In2SeS (space group P-6m2), +2% biaxial strain in the (0001) plane, other dimensions held by r2SCAN+D3(BJ) -> computed smallest direct gap 0.701 eV
6H-SZn, +3% [11$\bar{2}$0] uniaxial strain by MN12-SX -> computed smallest direct gap 3.015 eV [measured: unstrained SZn (6H, P63mc): band gap = 3.84 eV]
In3AlP3As (space group P3m1), -1.5% biaxial strain in the (0001) plane by r2SCAN+D4 -> computed smallest direct gap 1.082 eV
Cl$_{8}$HfSn$_{2}$ (space group No. 12) by rev-vdW-DF2 -> computed smallest direct gap 2.929 eV
Ba$_{2}$O$_{8}$Si$_{3}$ (space group No. 4), under biaxial strain of +1.5% in the (001) plane, other dimensions fixed by HSE -> computed smallest direct gap 6.170 eV
Sb4N6O (space group Pnnm) by DD-r2SCANH -> computed smallest direct gap 3.289 eV
ordered Ga$_{0.875}$Al$_{0.125}$Te$_{0.375}$Se$_{0.625}$ (space group No. 156), under biaxial strain of +1.5% in the (0001) plane, other dimensions fixed by HSE06+D3(BJ) -> computed smallest direct gap 1.075 eV
Cu$_{2}$SnTe$_{3}$ (space group No. 44), under biaxial strain of +0.5% in the (010) plane by HSE (remark: doubtful) -> computed smallest direct gap 0.285 eV
Al$_{4}$AsGa$_{2}$P$_{5}$ (space group No. 156) by M08-SO -> computed smallest direct gap 4.875 eV
Pb2SeTe, sheet by HSE -> computed smallest direct gap 1.401 eV
YAlCl<sub>6</sub> (space group #5) by HSE06+D3 -> computed smallest direct gap 6.049 eV
Rb2MgCdF6 (space group Fm-3m) by PBEsol+D3 -> computed smallest direct gap 4.988 eV
Al$_{2}$F$_{8}$Pd (space group No. 12) by rev-vdW-DF2 (remark: doubtful: the gap is so narrow that the bands may be crossed or inverted) -> computed smallest direct gap 0.109 eV
Al$_{3}$As$_{6}$In$_{4}$P (space group No. 160) by r2SCAN-L -> computed smallest direct gap 0.735 eV
ordered RhPSe$_{0.75}$S$_{0.25}$ (space group No. 146) by HSEsol -> computed smallest direct gap 2.203 eV
ordered BiSI$_{0.5}$Cl$_{0.5}$ (space group No. 156), with the lattice vectors of Bi$_{2}$Se$_{2}$ICl by r2SCAN-L -> computed smallest direct gap 1.397 eV